When the initial uptake of tricarbonyl(trimethylenemethane)ruthenium after the inhibitor aniline (100 Pa; a layer with a one-molecule gap in each cell wherever it stays) on bare Ru(0001) versus α-cristobalite SiO2(101) with 4.9 Si-H per nm² (gas-phase precursor at a pressure of 10 Pa) is calculated with transition-state theory on rev-vdW-DF2//r2SCAN+rVV10 (no better than guessing on published processes) (remark: this method missed its lab check on sticking probabilities; first steps on ideal surfaces, not a film's selectivity; this approach missed its lab check on selectivity; uptake on H-terminated cristobalite may be too high; uptake on Ru(0001) may be too high), the log10 of the uptake rate on Ru(0001) over that on H-terminated cristobalite (150 °C) is 22.6, the log10 of the uptake rate on Ru(0001) over that on H-terminated cristobalite (250 °C) is 18.9 and the log10 of the uptake rate on Ru(0001) over that on H-terminated cristobalite (350 °C) is 16.3.